DFT results

Task: estimate the MACE-MPA-0 (machine-learned potential) result for Ni6BSi2 (P-62m, No. 189).
Answer: formation enthalpy -0.49 eV per atom